Calculated properties

hybrid DFT (HSE06) run on ZrCoNiSi2 (I-4m2), -1% uniaxial strain along [001] finished: V/N = 13.6 Å³/atom
PET-OMat-S (machine-learned potential) run on NbRuIrCo (Pmmm, no. 47), at 4.5 GPa finished: V/N = 13.8 Å³/atom
PET-OMat-S (machine-learned potential) run on MgZrRhAl (F-43m, no. 216) finished: Hill shear modulus = 54.95 GPa, Hill Young's modulus EH = 143.3 GPa, C11 = 161.2 GPa, C12 = 101.8 GPa, C44 = 82.85 GPa, Voigt-Reuss-Hill Poisson ratio ν_VRH = 0.304
PBEsol+DMFT run on MoGaO4 (I4_1md, no. 109) finished: theoretical bandgap = 0.41 eV